First-principles data

| compound | symmetry | theory | resistivity–mean free path product along the worst axis [×10⁻¹⁶ Ω m²] | spin polarization P of the electric current [%] |
|---|---|---|---|---|
| orthorhombic V3CrRu4 | Pmmm | DFT (r2SCAN) | 11.0 | 9 |